Q: What does GAM give for Li substituting for Mg (next to 1 Bi, 1 In and 10 Mg) in Mg14InBi in P-6m2 (1 in every 42 substituted) (remark: doubtful)?
A: The average DOS within approximately ±0.4 eV of the Fermi level is 0.440 states/eV per atom.

Q: What does DFT-PBEsol give for Li substituting for Si in Ir3Si in I4/mcm (1 in every 8 substituted)?
A: The average DOS within approximately ±0.4 eV of the Fermi level is 0.697 states/eV per atom.

Q: What does HISS give for a neutral Co vacancy defect in HfCoAs in Pnma (24-site supercell)?
A: The average DOS within approximately ±0.4 eV of the Fermi level is 0.263 states/eV per atom.

Task: estimate the GFN1-xTB (tight binding) result for S substituting for Se (site 3 of 3) in Ti5Se8 in C2/m (1 in 16) (remark: doubtful: it relaxed to a cell whose proportions differ from the given one's by over 8%).
Answer: average DOS within approximately ±0.4 eV of the Fermi level 2.499 states/eV per atom

Q: What does DFT-HSE06 give for In substituting for Ga (9-fold site) in MnGa5 in I4/mcm (1 in 20)?
A: The average DOS within approximately ±0.4 eV of the Fermi level is 0.356 states/eV per atom, the spin polarization around the Fermi energy is -36.47 %, the total spin magnetic moment of the cell is 12.25 μ_B and the largest local spin magnetic moment μ_spin is 3.510 μ_B.

Q: What does r2SCAN+D3(BJ)+SOC give for a neutral Zr vacancy (site 1 of 2) in HfZr2PtTe8 in P3m1 (36-atom cell)?
A: The average DOS within approximately ±0.4 eV of the Fermi level is 0.375 states/eV per atom.

Task: estimate the r2SCAN+rVV10 result for a neutral N interstitial in ScHf4In5 in P4/mmm (40-atom cell).
Answer: average DOS within approximately ±0.4 eV of the Fermi level 0.636 states/eV per atom

Q: What does DFT-PBEsol give for Si substituting for Ti in B2 TiRu in Pm-3m (1 in every 16 substituted)?
A: The average DOS within approximately ±0.4 eV of the Fermi level is 0.270 states/eV per atom.

Q: What does DFT-PBEsol give for Ta substituting for Zr in ZrZn3 in Pm-3m (1 in 8)?
A: The average DOS within approximately ±0.4 eV of the Fermi level is 0.609 states/eV per atom.

Task: estimate the DFT-HSE06 result for WFe4Zn in F-43m.
Answer: average DOS within approximately ±0.4 eV of the Fermi level 0.415 states/eV per atom, spin polarization around the Fermi energy 5.56 % and largest local spin magnetic moment μ_spin 2.752 μ_B

Task: estimate the DFT-r2SCAN result for a neutral Ca vacancy defect (13-fold site) in Ca6ZnAl in C2/m (32-site supercell).
Answer: average DOS within approximately ±0.4 eV of the Fermi level 0.817 states/eV per atom

Q: What does rev-vdW-DF2 give for a neutral Nb vacancy defect (site 1 of 2) in TaNb2WSe8 in Pmm2 (48-site supercell)?
A: The average DOS within approximately ±0.4 eV of the Fermi level is 0.507 states/eV per atom.